WC in P$\bar{6}$m2, #187, self-supporting film (orientation (0001), thickness 1.28 nm), 9 atomic layers, W-terminated on both sides, T = 300 K, transport along [11$\bar{2}$0]
functional: PBEsol + non-self-consistent spin-orbit coupling on rescaled r2SCAN geometries
remark: not checked against measurements
ballistic conductance per width: 7.04 G₀/nm
ballistic conductance per cross-sectional area: 0.429 ×10¹⁵ S/m²
ratio to the bulk's ballistic conductance per area: 1.44
ratio to the bulk's conductivity (at the same constant relaxation time): 1.46

Al$_{2}$Cu in I4/mcm, #140, self-supporting film (orientation (110), thickness 0.57 nm), 5-layer slab, Al-terminated on both sides, outermost Al–Al interlayer spacing 1.35 Å before relaxation, ordered H adlayer on the top surface at 4.9 atoms/nm², transport along [1$\bar{1}$$\bar{1}$] at 300 K
functional: r²SCAN
remark: not checked against measurements
ballistic conductance per width (Fermi level shifted by -0.2 eV): 4.87 G₀/nm
ballistic conductance per width (Fermi level shifted by -0.1 eV): 5.85 G₀/nm
ballistic conductance per width (Fermi level shifted by +0.1 eV): 5.06 G₀/nm
ballistic conductance per width (Fermi level shifted by +0.2 eV): 3.70 G₀/nm

Au in Fm$\bar{3}$m, #225, self-supporting film (orientation (111), thickness 0.71 nm), 3 ML, T = 300 K, I ∥ [1$\bar{2}$1]
functional: PBEsol on rescaled r2SCAN geometries
remark: not checked against measurements
ballistic conductance per width: 8.39 G₀/nm
ballistic conductance per cross-sectional area: 0.919 ×10¹⁵ S/m²
ratio to the bulk's ballistic conductance per area: 1.04
ratio to the bulk's conductivity (at the same constant relaxation time): 1.06

NiSi$_{2}$ in Fm$\bar{3}$m, #225, self-supporting film (orientation (111), thickness 0.62 nm), 6 atomic layers thick, terminated on each side by Si 0.78 Å above the next Ni plane before relaxation, current in the [1$\bar{2}$1] direction at 300 K
functional: r²SCAN
remark: not checked against measurements; a slightly lower magnetic state may exist
ballistic conductance per width (Fermi level shifted by -0.2 eV): 3.59 G₀/nm
ballistic conductance per width (Fermi level shifted by -0.1 eV): 3.56 G₀/nm
ballistic conductance per width (Fermi level shifted by +0.1 eV): 5.53 G₀/nm
ballistic conductance per width (Fermi level shifted by +0.2 eV): 5.41 G₀/nm

MoP in P-6m2, free-standing 0.8 nm thick (0001) film, 5 atomic layers, both faces Mo-terminated, with 5.5 N atoms/nm² adsorbed in an ordered layer on the top face, 300 K, current along [11-20]
functional: PBEsol + non-self-consistent spin-orbit coupling on rescaled r2SCAN geometries
remark: not checked against measurements
ballistic conductance per width: 4.37 G₀/nm
ballistic conductance per cross-sectional area: 0.429 ×10¹⁵ S/m²
ratio to the bulk's ballistic conductance per area: 0.684
ratio to the bulk's conductivity (at the same constant relaxation time): 0.251

CoSi$_{2}$ in Fm$\bar{3}$m, #225, self-supporting film (orientation (111), thickness 1.23 nm), 12 atomic layers thick, terminated on each side by Si 0.77 Å above the next Co plane before relaxation, ordered top-side N adsorption at 8.2×10¹⁴ atoms/cm², [10$\bar{1}$] transport at 300 K
functional: r²SCAN
remark: not checked against measurements; the adsorbed layer is unstable against desorbing as molecules
ballistic conductance per width (Fermi level shifted by -0.2 eV): 10.7 G₀/nm
ballistic conductance per width (Fermi level shifted by -0.1 eV): 11.0 G₀/nm
ballistic conductance per width (Fermi level shifted by +0.1 eV): 10.2 G₀/nm
ballistic conductance per width (Fermi level shifted by +0.2 eV): 9.26 G₀/nm

Ir in Fm-3m, free-standing 1.16 nm thick (100) film, 6 atomic layers, with 6.7 N atoms/nm² adsorbed in an ordered layer on the top face, 300 K, current along [011]
functional: PBEsol + non-self-consistent spin-orbit coupling on rescaled r2SCAN geometries
remark: not checked against measurements
ballistic conductance per width (Fermi level shifted by -0.2 eV): 17.1 G₀/nm
ballistic conductance per width (Fermi level shifted by -0.1 eV): 16.2 G₀/nm
ballistic conductance per width (Fermi level shifted by +0.1 eV): 16.6 G₀/nm
ballistic conductance per width (Fermi level shifted by +0.2 eV): 15.9 G₀/nm

AlCo in Pm$\bar{3}$m, #221, self-supporting film (orientation (111), thickness 1.87 nm), 23 atomic layers, Al-terminated on both sides, T = 300 K, transport along [10$\bar{1}$]
functional: RPBE on rescaled PBEsol geometries
remark: not checked against measurements
ballistic conductance per width: 10.7 G₀/nm
ballistic conductance per cross-sectional area: 0.434 ×10¹⁵ S/m²
ratio to the bulk's ballistic conductance per area: 1.04
ratio to the bulk's conductivity (at the same constant relaxation time): 0.800

Ta in Im$\bar{3}$m, #229, self-supporting film (orientation (110), thickness 0.94 nm), 4 ML, T = 300 K, I ∥ [001]
functional: RPBE on rescaled r2SCAN geometries
remark: not checked against measurements
ballistic conductance per width: 18.1 G₀/nm
ballistic conductance per cross-sectional area: 1.48 ×10¹⁵ S/m²
ratio to the bulk's ballistic conductance per area: 0.852
ratio to the bulk's conductivity (at the same constant relaxation time): 0.789

ScAl$_{3}$ in Pm$\bar{3}$m, #221, self-supporting film (orientation (111), thickness 0.47 nm), 2 ML, T = 300 K, I ∥ [1$\bar{2}$1]
functional: r²SCAN
remark: not checked against measurements
ballistic conductance per width: 5.21 G₀/nm
ballistic conductance per cross-sectional area: 0.855 ×10¹⁵ S/m²
ratio to the bulk's ballistic conductance per area: 1.52
ratio to the bulk's conductivity (at the same constant relaxation time): 0.763

MoSi$_{2}$ in I4/mmm, #139, self-supporting film (orientation (110), thickness 0.68 nm), slab of 3 atomic layers, ordered F adlayer (5.6 atoms/nm²) on the top surface, 300 K, transport along [1$\bar{1}$0]
functional: PBEsol on rescaled r2SCAN geometries
remark: not checked against measurements
ballistic conductance per width (Fermi level shifted by -0.2 eV): 6.36 G₀/nm
ballistic conductance per width (Fermi level shifted by -0.1 eV): 5.82 G₀/nm
ballistic conductance per width (Fermi level shifted by +0.1 eV): 3.90 G₀/nm
ballistic conductance per width (Fermi level shifted by +0.2 eV): 4.26 G₀/nm

AlRh in Pm$\bar{3}$m, #221, self-supporting film (orientation (110), thickness 2.95 nm), 14 ML, T = 300 K, I ∥ [001]
functional: RPBE on rescaled r2SCAN geometries
remark: not checked against measurements
ballistic conductance per width (Fermi level shifted by -0.2 eV): 17.1 G₀/nm
ballistic conductance per width (Fermi level shifted by -0.1 eV): 18.3 G₀/nm
ballistic conductance per width (Fermi level shifted by +0.1 eV): 20.1 G₀/nm
ballistic conductance per width (Fermi level shifted by +0.2 eV): 22.6 G₀/nm

TiSi in Pnma, #62, self-supporting film (orientation (010), thickness 0.54 nm), 3 ML, T = 300 K, I ∥ [100]
functional: PBEsol on rescaled r2SCAN geometries
remark: not checked against measurements
ballistic conductance per width (Fermi level shifted by -0.2 eV): 2.93 G₀/nm
ballistic conductance per width (Fermi level shifted by -0.1 eV): 1.90 G₀/nm
ballistic conductance per width (Fermi level shifted by +0.1 eV): 1.92 G₀/nm
ballistic conductance per width (Fermi level shifted by +0.2 eV): 2.47 G₀/nm

Ru in P6$_{3}$/mmc, #194, self-supporting film (orientation (10$\bar{1}$0), thickness 3.05 nm), 26 atomic planes, top and bottom Ru-terminated and truncated 0.78 Å above the next plane, [1$\bar{2}$10] transport at 300 K
functional: PBEsol on rescaled r2SCAN geometries
remark: not checked against measurements; functionals differ widely on its moments
ballistic conductance per width: 49.0 G₀/nm
ballistic conductance per cross-sectional area: 1.25 ×10¹⁵ S/m²
ratio to the bulk's ballistic conductance per area: 0.851
ratio to the bulk's conductivity (at the same constant relaxation time): 0.691
share of the ballistic conductance in the majority spin channel: 50 %

Al in Fm-3m, free-standing 0.69 nm thick (111) film, 3 atomic layers, with 7.3 F atoms/nm² adsorbed in an ordered layer on the top face, 300 K, current along [10-1]
functional: r²SCAN
remark: not checked against measurements; partly reconstructed from the ideal cut
ballistic conductance per width (Fermi level shifted by -0.2 eV): 12.8 G₀/nm
ballistic conductance per width (Fermi level shifted by -0.1 eV): 12.9 G₀/nm
ballistic conductance per width (Fermi level shifted by +0.1 eV): 13.6 G₀/nm
ballistic conductance per width (Fermi level shifted by +0.2 eV): 13.6 G₀/nm

NbAs in I41md, free-standing 2.36 nm thick (001) film, 16 atomic layers, unlike faces with the top one Nb-terminated, 300 K, current along the more conductive in-plane <100> axis
functional: RPBE on rescaled r2SCAN geometries
remark: not checked against measurements
ballistic conductance per width: 6.81 G₀/nm
ballistic conductance per cross-sectional area: 0.222 ×10¹⁵ S/m²
ratio to the bulk's ballistic conductance per area: 4.15
ratio to the bulk's conductivity (at the same constant relaxation time): 3.01
share of the ballistic conductance in the majority spin channel: 51 %

NiAl in Pm-3m, free-standing 0.2 nm thick (110) film, 1 atomic layer, 300 K, current along [1-10]
functional: PBEsol on rescaled r2SCAN geometries
remark: not checked against measurements
ballistic conductance per width: 4.28 G₀/nm
ballistic conductance per cross-sectional area: 1.64 ×10¹⁵ S/m²
ratio to the bulk's ballistic conductance per area: 1.59
ratio to the bulk's conductivity (at the same constant relaxation time): 1.90

RuSi in Pm$\bar{3}$m, #221, self-supporting film (orientation (110), thickness 1.24 nm), 6 ML, T = 300 K, I ∥ [001]
functional: RPBE on rescaled r2SCAN geometries
remark: not checked against measurements
ballistic conductance per width (Fermi level shifted by -0.2 eV): 12.4 G₀/nm
ballistic conductance per width (Fermi level shifted by -0.1 eV): 12.1 G₀/nm
ballistic conductance per width (Fermi level shifted by +0.1 eV): 11.2 G₀/nm
ballistic conductance per width (Fermi level shifted by +0.2 eV): 10.8 G₀/nm

Ag in Fm-3m, free-standing 3.08 nm thick (111) film, 13 atomic layers, 300 K, current along [1-21]
functional: r²SCAN
remark: not checked against measurements
ballistic conductance per width: 33.6 G₀/nm
ballistic conductance per cross-sectional area: 0.844 ×10¹⁵ S/m²
ratio to the bulk's ballistic conductance per area: 0.973
ratio to the bulk's conductivity (at the same constant relaxation time): 0.948

NiSi in Pnma, free-standing 0.84 nm thick (001) film, 12 atomic layers, both faces Si-terminated and cut 0.59 Å above the next Ni layer, with 5.9 N atoms/nm² adsorbed in an ordered layer on the top face, 300 K, current along [100]
functional: r²SCAN
remark: not checked against measurements
ballistic conductance per width: 4.79 G₀/nm
ballistic conductance per cross-sectional area: 0.445 ×10¹⁵ S/m²
ratio to the bulk's ballistic conductance per area: 0.687
ratio to the bulk's conductivity (at the same constant relaxation time): 0.325

Rh in Fm$\bar{3}$m, #225, self-supporting film (orientation (110), thickness 0.67 nm), slab of 5 atomic layers, ordered H adlayer (9.8 atoms/nm²) on the top surface, 300 K, transport along [001]
functional: PBEsol on rescaled r2SCAN geometries
remark: not checked against measurements; functionals differ widely on its moments
ballistic conductance per width: 10.1 G₀/nm
ballistic conductance per cross-sectional area: 1.17 ×10¹⁵ S/m²
ratio to the bulk's ballistic conductance per area: 0.489
ratio to the bulk's conductivity (at the same constant relaxation time): 0.242
ratio to the clean film's ballistic conductance (along the same crystal direction): 0.743

CoSi in P2$_{1}$3, #198, self-supporting film (orientation (100), thickness 0.44 nm), at 300 K, transport along the better-conducting in-plane <100> axis, 8 atomic layers thick, two Co/Si surfaces each cut 0.87 Å above the adjacent Co/Si layer
functional: PBEsol on rescaled r2SCAN geometries
remark: not checked against measurements; the relaxation wasn't fully converged; functionals differ widely on its moments
ballistic conductance per width (Fermi level shifted by -0.2 eV): 2.42 G₀/nm
ballistic conductance per width (Fermi level shifted by -0.1 eV): 1.74 G₀/nm
ballistic conductance per width (Fermi level shifted by +0.1 eV): 2.05 G₀/nm
ballistic conductance per width (Fermi level shifted by +0.2 eV): 2.74 G₀/nm

AlRu in Pm$\bar{3}$m, #221, self-supporting film (orientation (110), thickness 1.9 nm), slab of 9 atomic layers, ordered H adlayer (7.9 atoms/nm²) on the top surface, 300 K, transport along [001]
functional: PBEsol on rescaled r2SCAN geometries
remark: not checked against measurements; a slightly lower magnetic state may exist
ballistic conductance per width: 27.9 G₀/nm
ballistic conductance per cross-sectional area: 1.14 ×10¹⁵ S/m²
ratio to the bulk's ballistic conductance per area: 0.892
ratio to the bulk's conductivity (at the same constant relaxation time): 0.696

Os in P6$_{3}$/mmc, #194, self-supporting film (orientation (0001), thickness 3.02 nm), 14 ML, T = 300 K, I ∥ [11$\bar{2}$0]
functional: PBEsol + non-self-consistent spin-orbit coupling on rescaled r2SCAN geometries
remark: not checked against measurements
ballistic conductance per width: 46.2 G₀/nm
ballistic conductance per cross-sectional area: 1.19 ×10¹⁵ S/m²
ratio to the bulk's ballistic conductance per area: 1.05
ratio to the bulk's conductivity (at the same constant relaxation time): 0.973